monoclinic ZrO2 (P21/c), Ta on Zr's site next to interstitial H, charge -1, spin 1/2, about C1 symmetry, nucleus: Zr with 7 O at 2.07 to 2.26 Å, 3.53 Å from the atom with the most spin | r2SCAN on HSE06 geometries (remark: hardly checked against measurements for such a metal; the isotropic part lacks core polarization; in a test radical the isotropic part was over 25% off the all-electron value) | Zr-91 spin-dipolar hyperfine constant A_dip (A∥ = A_iso + 2A_dip): -0.51 MHz